Computed values

Task: estimate the HISS result for the (0001) surface of Ag6Al (space group R-3) (4.7 Å film) (remark: doubtful).
Answer: density of states within about 0.2 eV of the Fermi energy 0.229 states/eV per atom

Q: What does PBEsol give for Ge_Si in Nb2MnSi2 (space group P4/mbm) (1 in 12) (remark: not the ground state)?
A: The density of states within about 0.4 eV of the Fermi energy is 0.584 states/eV per atom, the spin polarisation in the vicinity of the Fermi level is -9.40 %, the total spin moment ms of the cell is 13.73 μB and the largest single-site spin moment (m_max) is 2.317 μB.

Q: What does SOGGA give for the (010) surface of CuGa2AsSe2 (space group Cmc21) (6.8 Å film)?
A: The electron affinity χ is 4.04 eV.

Q: What does BEEF-vdW give for v_Sb⁰ (site 1 of 2) in a sheet of Sb3Se4 (28-atom cell) (remark: doubtful)?
A: The work function φ is 5.42 eV.

Task: estimate the r²SCAN+SOC result for Mo_W⁰ (next to 3 As and 4 P) in W2Mo2P5As3 (space group Cm) (36-atom cell).
Answer: density of states within about 0.4 eV of the Fermi energy 0.196 states/eV per atom

Task: estimate the BLYP result for Cu_Zn in Mg2ZnS2Se (space group Cmc2_1) (1 in 8).
Answer: total spin moment ms of the cell 1 μB and largest single-site spin moment (m_max) 0.367 μB

Task: estimate the HSEsol result for a film, in (110) orientation, of Co2ZnSi (about 11 Å thick (on the ordered crystal's own axes), with Ni for the outermost Co).
Answer: density of states within about 0.2 eV of the Fermi energy 0.319 states/eV per atom and spin polarisation in the vicinity of the Fermi level 1.48 %

Task: estimate the MACE-MPA-0 (machine-learned potential) result for Ca4Co3NiO4 (space group Fmmm).
Answer: mean atomic volume 15.8 Å³ per atom